Computed values

B₄Nb₃PtRu [Pmmn, #59] by PBEsol -> V/N 11.2 Å^3/atom
BiCuOTe [P4/nmm], elements: Bi and Te by HSE06 -> minimum Bi/Te site-exchange energy 2.86 eV
Cs₂CuSe₄Ta [P2/c, #13] by r2SCAN+rVV10 -> elongation of the equilibrium crystal shape 2.36, Wulff shape flatness 1.24, Wulff area ratio A_{hkl}/A_total for the dominant form 32 %, surface energy weighted by Wulff facet area fractions 0.27 J m-2, E_form (5 nm NP) -1.076 eV atom⁻¹, sphericity of the Wulff shape 0.82
Co₃ErSi₂ [Imma, #74], (010) slab, non-spin-polarized by r2SCAN -> E_surf 2.50 J m-2